First-principles data

r2SCAN meta-GGA predicts that a P_Si center in β-silicon nitride (remark: some electrons of P_Si(-3) may be the host's own) has a trap level Et − Ev (-/3-) of 4.32 eV.

r2SCAN meta-GGA gives the (101) tetragonal SrNb₄O₆ surface in P4/mmm, tetragonal (outermost layer NbO (out of NbO₂), subsurface Nb (out of SrNb), NbO₂ and SrNb) a work function φ of 2.94 eV.

r2SCAN with HSE06 band edges predicts that rhombohedral Sr₃MgPtO₆ in R3̄c, rhombohedral (remark: only lower bounds) has a p-type limit of EF − EV of -0.27 eV and an n-type pinning energy below the conduction band minimum of 1.86 eV.

r2SCAN meta-GGA predicts that the (B_Ga + N_As) complex in cubic gallium arsenide (remark: B_Ga–N_As(-2) has rearranged away from the named sites) has a metastable trap level Et − Ev (-/2-) of 0.30 eV.

r2SCAN+U gives monoclinic Ca₂MnWO₆ in P2₁/c, monoclinic an atomic volume of 12.0 Å³/atom.

r2SCAN with HSE06 band edges predicts that a Mg_Sn center in LiNbO3-type magnesium metastannate (at the defect's most favorable μ limit) (remark: further charges may be stable) has a formation energy E_f of the defect with charge +2 for a Fermi level at the top of the valence band of 2.52 eV, a formation energy E_f of the defect with charge 0 for a Fermi level at the top of the valence band of 4.00 eV, a formation energy E_f of the defect with charge -1 for a Fermi level at the top of the valence band of 5.03 eV and a formation energy E_f of the defect with charge -2 for a Fermi level at the top of the valence band of 7.15 eV.

r2SCAN with HSE06 band edges gives S on O's site in P2Te2O9 in Cc (site 4a at 0.48 0.11 0.39, in the growth that favours it most) (remark: further charges may be stable) an E_form (EF at midgap) of 0.92 eV.

r2SCAN meta-GGA predicts that the (101̄1) C40 tantalum disilicide surface (outermost layer a half layer of Si, subsurface Si) has a work function φ of 4.66 eV. As measured, TaSi2 (P6222) has a work function of 4.71 eV (298 K).

r2SCAN meta-GGA gives the (001) monoclinic Ca₂Pt₂Ge surface in C2/c, monoclinic (outermost layer a half layer of Ge, subsurface Ca) a displacement of surface germanium atoms away from the middle of the slab of -0.23 Å.

r2SCAN meta-GGA gives the (001) A-site-ordered BaLaMn₂O₆ surface (outermost layer BaO, subsurface Mn) a work function φ of 1.50 eV.

r2SCAN with HSE06 band edges predicts that an O_S center in orthorhombic LaS₂ (lanthanum disulfide) in Pnma, orthorhombic (Wyckoff position 8d at (0.13, 0.57, 0.24)) has a no. of unpaired e⁻ (charge +1) of 1 and a no. of unpaired e⁻ (charge 0) of 0.00.

r2SCAN with HSE06 band edges gives C on P's site in HgPbP14 in Pnma (site 4c at 0.09 0.25 0.39) (remark: further charges may be stable) a ZPL (e⁻ capture at q = 0) of 1.37 eV, a reorganization energy for electron capture by the q = 0 defect of 0.23 eV, an average phonon energy for electron capture in charge state 0 of 46 meV, a lower bound to the Huang-Rhys S factor for electron capture at a centre in charge state 0 of 5.0, a classical energy barrier to non-radiative electron capture by the defect in charge state 0 of 1.42 eV and a PL peak position for radiative electron capture by the 0 charge state of 1.14 eV.

RPA+ on HSE06's orbitals gives migration of the iron interstitial in garnet YAG (triply positive, unpaired electrons: 5) (remark: this method missed its lab check) a migration energy Em for 3D transport of 0.95 eV.

r2SCAN meta-GGA gives the (101̄0) rhombohedral Mn₂InCr₃Se₈ surface in R3̄m, rhombohedral (outermost layer a half layer of Cr₂Se₄, subsurface Se, from the bulk band edges) a valence band maximum below the vacuum level of 5.57 eV.

r2SCAN+rVV10 with HSE06 band edges predicts that a Pᵢ center in cubic In₈As₇P in F4̄3m, cubic (at the defect's most favorable μ limit) has an E_form (EF at midgap) of 2.48 eV.

r2SCAN with HSE06 band edges gives an Al_Ga center in cubic Ga₇AlP₈ in F4̄3m, cubic (24g (0.0, 0.25, 0.25), in the defect's most favourable growth limit) a formation energy E_f of the defect with charge 0 for a Fermi level at the top of the valence band of 0.00 eV.

r2SCAN meta-GGA gives an isolated Co impurity in rhombohedral Ir₃Se₈ in R3̄, rhombohedral (remark: it replaces Ir) a solution energy E_sol at solute saturation of -0.31 eV, a solute misfit volume of -2.5 Å³ per solute atom and an impurity moment μ_imp of 1.7 μB.

r2SCAN+rVV10 gives the (111) alpha-uranyl hydroxide surface (outermost layer H, subsurface O, from the bulk band edges) an EA of 4.80 eV.

r2SCAN with HSE06 band edges gives an Oᵢ center in scheelite-type calcium molybdate in I4₁/a, tetragonal (remark: further charges may be stable) a trap level Et − Ev (2+/+) of 0.35 eV, a trap depth Ec − Et (2+/+) of 4.53 eV, a trap level Et − Ev (+/0) of 1.17 eV, a trap depth Ec − Et (+/0) of 3.72 eV, a trap level Et − Ev (0/2-) of 3.08 eV and a trap depth Ec − Et (0/2-) of 1.80 eV.

r2SCAN+U gives a random solid solution of Mg₀.₆₂₅Ni₀.₃₇₅TiO₃ in R3̄, rhombohedral an E_form of -2.96 eV per atom.

r2SCAN with HSE06 band edges predicts that a Ca_Ga center in orthorhombic Ca₅Ga₆O₁₄ in Cmc2₁, orthorhombic (Wyckoff position 8b at (0.24, 0.1, 0.27), most favourable chemical potential limit for the defect) (remark: further charges may be stable) has an E_form (EF at midgap) of 1.67 eV.

r2SCAN meta-GGA gives the (001) surface of YAlSi in Cmcm (ending in YSi over Al and, on the other side, ending in Al over YSi) a mean specific surface energy of 1.26 J/m2 and a mean direction-averaged surface stress (tensile positive) of 1.1 N/m.

r2SCAN meta-GGA predicts that the (100) cubic NaIn surface in Fd3̄m, cubic (outermost layer NaIn, subsurface NaIn) has a surface formation energy of 0.53 J/m2.

r2SCAN meta-GGA predicts that the (110) facet of monoclinic CaTiSiO₅ (calcium titanium silicate) in C2/c, monoclinic (outermost layer O, subsurface CaSiO) has an occupied surface-state level above the bulk VBM of 0.85 eV and a tensile surface stress τ averaged over in-plane directions of 2.0 N/m.